{"compound": "LiNb2O4N", "space_group": "Cmcm", "method": "DFT (r2SCAN)", "formation energy from the elements [eV per atom]": -2.45}
{"compound": "CaP2O6N2H6", "space_group": "P-3", "system": "(01-11) surface", "method": "r2SCAN+rVV10", "IP [eV]": 6.62}